Calculated properties

Within harmonic transition-state theory on RPBE//rev-vdW-DF2, the reaction Ru(C6H6)(tmm)* → Ru(tmm)* + C6H6* on Ru(0001) precovered with 7.5 NH per nm² (1.59 nm² cell, tmm: trimethylenemethane) (remark: the layer has a lower arrangement that the search missed; the path may rise further; any barrier to entering the layer is left out; only an estimate, as no saddle converged; may be too fast, as any rise to the separated fragments isn't counted) is found to have a log₁₀ of the reaction probability per gas-surface collision at 300 °C, without blocking by the layer of -23.7.

Within r²SCAN, an O atom (bonded to 1 In and 3 Zn; 3.53 Å from the defect) at interstitial H (charge +1; as a hydroxyl; nearest metals Zn at 2.4 Å, Zn at 2.5 Å, In at 2.6 Å, Zn at 2.6 Å and Zn at 3.0 Å) in non-crystalline In-Zn oxide of metal composition In:Zn = 2:1 (remark: not checked against measurements; a learned potential made the glass; without the cell's charged background, about 0.2 eV higher per unit of positive charge; with the core hole its sign may differ) is found to have an O 1s binding energy shift in the initial-state approximation, relative to the O mean in the pristine film of -0.10 eV and an O 1s binding energy shift in the initial-state approximation, relative to the same atom without the defect of -0.02 eV.

Within rev-vdW-DF2, the band of the symmetric stretch of H bonded to Ge and Si (one mode per cell) at the reacting site after the step Ge2H6(g) → Ge2H5* + H* (at neighbouring atoms of two dimers in one row (bare Si and bare Ge)) on silicon (001) (clean, 2x1 reconstruction) (2.4 nm² cell) (remark: the product may have lower forms) is found to have a wave number (harmonic) of 884 cm⁻¹.

Within HSE06+D3(BJ), a V_S–H pair near the amorphous HfO₂/1L WS₂ heterointerface (1.5 Å into the monolayer WS2 from interface 1) (remark: one site in one model; the passivant doesn't stay bonded at the defect; its depth differs with its charge) is found to have a net magnetic moment (spin only) in charge state +1 of 0.00 μB, a nearest-neighbor distance of the H atom, to O, charge state +1 of 0.965 Å and a partial charge of the hydrogen atom from intrinsic atomic orbitals, charge state +1 of 0.35 e.

Within LAK on r2SCAN geometries, an H atom (neighbours Ga at 1.65 Å (which has 3 O), In at 1.93 Å (4 O); nearest O at 2.46 and 2.48 Å) at an O vacancy with one H 3.7 Å away (charge -1; as H on metal; the missing O was bonded to 2 In and 1 Ga; the metals nearest to the vacant site are In at 2.0 Å, In at 2.0 Å, In at 3.4 Å, In at 3.4 Å and In at 3.5 Å) in non-crystalline In-Ga oxide of metal composition In:Ga = 3:1 (remark: such values missed their lab check, which had only other elements; a learned potential made the glass; metals trap two of the electrons, and in HSE06 such forms are almost never as stable as charge +1) is found to have a ²H quadrupole coupling C_Q (eQV_zz/h) of 0.083 MHz and an EFG asymmetry parameter η of 0.12.

The fluorine-manganese pair (Fᵢ–Mn_Ga) in wurtzite GaN (P6₃mc) (in its lowest form at each charge) was studied in HSE06 (remark: not checked against measurements), where its lowest principal value of the force dipole tensor at defect charge q = 0 (positive when it dilates the crystal) equals 5.6 eV, its intermediate eigenvalue of the elastic dipole tensor in charge state 0 (positive for lattice expansion) equals 7.7 eV and its highest principal component of the elastic dipole tensor, P_max (charge state 0, positive for expansion of the host) equals 12.3 eV.

An O atom (bonded to 1 In and 2 Ga; 3.03 Å from the defect) at an O vacancy (charge 0; the missing O was bonded to 1 In, 2 Ga and 1 Zn; nearest metals Ga at 1.5 Å, Zn at 1.8 Å, In at 2.3 Å, Ga at 2.8 Å and Zn at 3.1 Å) in amorphous In-Ga-Zn oxide (In:Ga:Zn = 1:4:1) was studied in HSE06 on r2SCAN geometries (remark: such values missed their lab check; a learned potential made the glass), where its C_Q(¹⁷O) equals 4.38 MHz.

The band of the Si-O stretch of OH bonded to Si (mixed with the bend of OH bonded to Si; the lower in wavenumber of 2 such; one mode per cell) at the reacting site after the step O-H* + Ru(EtCp)(dmpd) → O-Ru(dmpd)* + EtCpH (dmpd = 2,4-dimethylpentadienyl) on hydroxylated (101) face of α-cristobalite SiO₂ with 4.9 OH nm⁻² present as single silanols (1.6 nm² cell) was studied in PBEsol (remark: not checked against measurements; the product may have lower forms; rough, from few k-points), where its integrated IR absorption intensity per cell, summed over both in-plane polarisations equals 130 km/mol.

A substitutional antimony impurity at the yttrium site in cubic Y₂O₃ (on the Y site with 6 O neighbours at a mean 2.28 Å, net spin 0 μB at charge -2 and 1 μB at charge -3) was studied in HSE06 (remark: it has rearranged away from the named sites; one charge is never the lowest (negative U); one vibration describes it poorly; from an extrapolated curve; such values missed their lab check), where its Huang–Rhys factor in charge state -3, starting from the geometry of charge state -2 equals 89.

Within optB86b-vdW on r2SCAN geometries, vacancy-assisted cadmium migration in Ni-Al compound Ni₂Al₃ (P3̄m1) (on Al's site, paired with a vacancy of Al) (remark: not checked against measurements; the host rearranges differently round the pair and the lone vacancy; in the lowest pair an atom of Ni has filled the Al vacancy and left its own site empty) is found to have a solute–vacancy binding enthalpy at 0 K (positive when the pair is bound) of 0.40 eV.

the reaction SiH₂Cl₂* → SiH₂Cl* + Cl* on Ni-terminated δ-Ni₂Si(100) (axes b < a < c) precovered with 5.7 CO per nm² (1.05 nm² cell) was studied in r2SCAN+rVV10//rev-vdW-DF2 (remark: not checked against measurements; the layer rearranges into a higher form than its reference, and a lower one may exist; an adsorbed state may be short-lived), where its reaction energy for separately adsorbed reactants and products equals -0.08 eV.

An O atom (bonded to 3 Ga at 1.86 to 1.92 Å) (the higher in coupling of 2 such) in Ga₂O₃ in the amorphous phase (defect-free, quenched sample 7) was studied in r²SCAN (remark: such values missed their lab check; a learned potential made the glass), where its C_Q(¹⁷O) equals 7.38 MHz and its EFG asymmetry parameter η equals 0.41.

gaseous In(SiCl3)Cl2 (name: dichloro(trichlorosilyl)indium) was studied in CCSD(T)//ωB97X-D3(BJ) (remark: not checked against measurements), where its vertical ionization potential equals 10.47 eV, its AIE equals 9.65 eV, its EA_v equals 1.12 eV, its adiabatic electron affinity equals 2.39 eV and its VDE of the anion equals 3.41 eV.

An O atom (bonded to 2 In and 1 Zn at 1.95 to 2.12 Å) in amorphous In-Ga-Zn-O (In:Ga:Zn = 5:1:3) (defect-free, quenched sample 6) was studied in HSE06 on r2SCAN geometries (remark: such values missed their lab check; a learned potential made the glass), where its C_Q(¹⁷O) equals 4.78 MHz.

Within LDA on r2SCAN+rVV10 geometries, a Pca2_1 Hf₀.₅Zr₀.₅O₂ (100) slab in vacuum (6 cation layers) (polar axis c, Hf and Zr in alternate planes, 1×2 cell, bare, doped with 1 Y for Hf and 1 interstitial H per 51 Å² cell, dopants in the outermost cation layer at the face with the lower vacuum level before doping) (remark: not checked against measurements; the doped film is only metastable) is found to have an incorporation energy of Y from bixbyite Y₂O₃ and H₂O, with monoclinic HfO₂ as by-product of -1.627 eV per Y and a doping-induced shift in the vacuum-level offset (high-E_vac side minus low-E_vac side, as assigned before doping) of 1.23 eV.

Within r²SCAN, H_i at the SiO₂/GaN interface for both polarities of GaN (1.8 Å into the amorphous SiO2 from interface 1, the Ga face, (0001), of GaN against SiO2, bonded to 1 O at charge +1, bonded to 1 Ga at charge -1) (remark: one site in one model; shallow levels aren't counted) is found to have an equilibrium charge state with EF = E_VBM of GaN of 1 e and a charge state with the lowest formation energy for EF at the CBM of GaN of -1 e.

Rh (Fm3̄m) (in compression along [110], other stresses relaxed) was studied in PBEsol (remark: not checked against measurements; in r2SCAN an instability sets in before the peak), where its compressive σ_ideal (Cauchy stress, first peak) equals 138.9 GPa and its compressive strain (L0 − L)/L0 at the stress peak equals 18 %.

Within HSE06, a substitutional ruthenium impurity at the zinc site in ordered Mg₀.₁₂₅Zn₀.₈₇₅Se (F4̄3m) (an ordered alloy, on the 4b site with 4 Se neighbours at a mean 2.47 Å) is found to have a free-to-bound emission linewidth at room temperature (hole capture in charge state -1) of 0.24 eV.

A surface Ti atom (bonded to 5 N, and to C of the adsorbate; 0.1 Å above the adsorbate-free surface's top heavy atom) beside the adsorbed product of the step AlMe3 → AlMe2* + Me* on clean (100) surface of TiN (coverage 0.86 per nm²) was studied in r2SCAN ΔSCF on r2SCAN+rVV10 geometries (remark: its lab check passed, but had no case like this; the program warned about the relaxation's electronic state; its calibration, in a metal, may not carry over; the product may have lower forms), where its Ti 2p3/2 binding energy (referenced to the Fermi level, calibrated to one measured line) equals 455.12 eV.

Iᵢ diffusion in Ir-Al compound IrAl (Pm3̄m) (under 1 bar each of HI and H2, as if the solution stayed dilute and no compound formed) was studied in r2SCAN + harmonic transition-state theory (remark: not checked against measurements; the real crystal is probably full of vacancies, unlike this ideal one; the small cell strains the interstitial, raising its energy; the small cell strains the saddle, raising its energy), where its log₁₀ of the permeability Φ (atoms m⁻¹ s⁻¹) at 100 °C equals -195.8, its log₁₀ of the permeability Φ (atoms m⁻¹ s⁻¹) at 400 °C equals -101.0 and its log₁₀ of the permeability Φ (atoms m⁻¹ s⁻¹) at 800 °C equals -56.9.

Within HSE06 on r2SCAN geometries, selenium-doped 4H-SiC (P6_3mc) with [Se_Si] = 7.6×10²⁰ cm⁻³ (1.56% of that sublattice) (periodic array of neutral dopants, site beside 4 C (quasi-cubic), at the undoped r2SCAN lattice, site symmetry 3m, no spin-orbit coupling) (remark: not checked against measurements; another form is close in energy, and other methods may prefer it) is found to have an impurity scattering potential for electrons (rms matrix element times cell volume) at q = 1.18 Å⁻¹ and 0.00 eV from the conduction band edge of 12 eV Å³.

An ordered monolayer of the thiol C6H5F9S (R-SH → RS* + H*, R = 1H,1H,2H,2H-perfluorohexyl, H* on a surface anion) on TiO₂(101) (anatase, clean surface) was studied in optB88-vdW on rev-vdW-DF2 geometries (remark: this kind of calculation missed its lab check; at one density or more, protons moved, so the layer isn't quite the equation's product), where its molecular areal density of lowest energy per molecule (candidates 2.07, 2.58 and 3.45) equals 2.58 molecules/nm².

Within rev-vdW-DF2//r2SCAN+rVV10, the etch step (*Si)GeCl3 + Cl(g) → *Si• + GeCl4(g) (Cl• breaking the last Ge-Si back bond, from the Ge side; once the site has reacted with 2 Cl2) on Si₀.₅Ge₀.₅(100) (2×1) reconstruction with one Cl on each atom of the dimers (at a site where one Ge atom starts bonded to Cl at 2.17, Cl at 2.17, Cl at 2.17, Si at 2.52 Å, 1.22 nm² cell) (remark: r2SCAN+rVV10 missed its lab check on barriers; includes the strain of a crowded layer; its electronic state is in doubt; one random arrangement of the alloy; semilocal DFT tends to lower or remove radicals' barriers) is found to have a reverse activation barrier relative to the adsorbed products of 3.26 eV.

the gas-phase ion-pair formation e⁻ + TiCl(NMe2) → TiCl⁻ + NMe2⁺ (rearranged) + e⁻ was studied in PBE0-D3(BJ)//ωB97X-D3(BJ) (remark: not checked against measurements), where its reaction threshold energy from thermochemistry at 0 K equals 8.38 eV.

Within rev-vdW-DF2, the band of the bend of OH bonded to two Hf (mixed with the bend of OH bonded to three Hf; the 4th highest in wavenumber of 4 such; one mode per cell) at the reacting site after the step O-H* + HfCl4 → O-HfCl3* + HCl on hydroxylated m-HfO₂(001) with 7.6 bridging OH/nm² (1.1 nm² cell) (remark: not checked against measurements; the product may have lower forms; less sure, as it couples to atoms that were held) is found to have an integrated IR absorption intensity per cell, polarised along the surface normal of 19 km/mol.

Ir(acac)3 adsorbed on Si-precovered Ir(211) (2.2 Si/nm²) (1.82 nm² cell, acac: acetylacetonate) was studied in rev-vdW-DF2, where its longest carbon-oxygen bond length in the adsorbate equals 1.47 Å.

Within DD-PBE0 on HSE06 geometries, Nb on Si's site in 4H-SiC (P63mc) (4H polytype, charge -1, spin 1, on the quasi-cubic site of Si, about C3v symmetry, nucleus: Si with 4 C at 1.85 to 1.91 Å, 3.3 Å from the atom with the most spin, mean of 3 alike) (remark: the isotropic part lacks core polarization) is found to have an isotropic ²⁹Si hyperfine parameter A_iso of -22.6 MHz and a ²⁹Si anisotropic HFCC A_aniso (A∥ = A_iso + 2A_aniso) of -0.72 MHz.

RuCp2 adsorbed on bare diamond(100), with symmetric dimers (2×1) (coverage 0.99 per nm², intact) was studied in RPBE-D3//r2SCAN+rVV10 (remark: the same calculation in r2SCAN+rVV10 missed its lab check; partly dissociated, with a bond stretched by over 18%; at best metastable, as a reacted form is lower in r2SCAN+rVV10), where its ΔE_ads (negative means binding) equals -4.04 eV.

Within ωB97M-V//r2SCAN+rVV10, the reaction O-H* + WF6 → O-WF5* + HF (first ligand exchange) on hydroxylated bixbyite In2O3(111), with 3.4 bridging OH per nm² (1.78 nm² cell) (remark: r2SCAN+rVV10 missed its lab check on barriers; other bonds change too) is found to have an Ea (relative to the adsorbed state) of 1.02 eV, a TS energy vs. separated reactants of -1.33 eV, an Ea,rev (from adsorbed products) of 0.74 eV and a ΔE‡_overall, largest rise from any state to a subsequent one, desorption step included of 1.21 eV.

Within HSE06, a Si dangling bond (backed by two Si and one Ge, a model of the Pb1 centre) near the interface of SiO₂ on biaxially strained Si₀.₅Ge₀.₅(001) (in-plane lattice constant of Si) (1.0 Å into the Si0.5Ge0.5 from interface 1, total charge 0, reaction: Si-H → H in one of that atom's back bonds) (remark: one path at one site in one model; the end is hardly a minimum; this method missed its lab check) is found to have a barrier height for the reverse reaction of 0.03 eV and a reaction energy ΔEr (EFS − EIS) of 1.89 eV.

Within PBEsol, Janus monolayer Pb₂STe of SnS type with Pb–S in the top sublayer and Pb–Te in the bottom sublayer (in a form with the polar displacement turned along the zigzag axis, on the polar form's lattice) (remark: not checked against measurements) is found to have a total energy with respect to the polar structure of 22.87 meV per 4-atom cell.

Within r²SCAN, the vacancy-hafnium pair (V_Al–Hf_Al) in alpha-Al₂O₃ (charge -2) (remark: such values missed their lab check) is found to have an O 1s EB(defective) − EB(pristine) in the initial-state picture for an atom 4.3 Å from the defect centre of -1.89 eV, an initial-state ΔEB(O 1s), defective minus perfect crystal, for a single atom 4.5 Å from the defect centre (lower signed value of 2 site types there) of -1.89 eV and an initial-state O 1s core-level binding energy shift relative to the pristine crystal for an atom 4.5 Å from the defect center (higher value of 2 inequivalent site types at that distance) of -0.24 eV.